1. LaLuO3 (Pnma), temperature: 300, grain: 20, mass of: Lu, mass: 27.0: Boltzmann equation in the hybrid HSE06, with Lu's mass set to 27 κ_l,avg (grain size 20 nm, T = 300 K, BTE/HSE06, mass of one species changed) 1.81 W/m-K
2. ZnBeSi2N4 (I-4), temperature: 300, grain: 20, mass of: Zn, mass: 28.0: Boltzmann equation in the hybrid HSE06, with Zn's mass set to 28 κ_l,avg (grain size 20 nm, T = 300 K, BTE/HSE06, mass of one species changed) 12.75 W/m-K
3. Mg2SnGeN4 (Pmn2_1), temperature: 300, grain: 20, mass of: Ge, mass: 24.3: Boltzmann equation in the hybrid HSE06, with Ge's mass set to 24.3 κ_l,avg (grain size 20 nm, T = 300 K, BTE/HSE06, mass of one species changed) 6.94 W/m-K
4. 8H-ZnS, temperature: 300, grain: 20, mass of: S, mass: 79.0: Boltzmann equation in the hybrid HSE06, with S's mass set to 79 κ_l,avg (grain size 20 nm, T = 300 K, BTE/HSE06, mass of one species changed) 4.78 W/m-K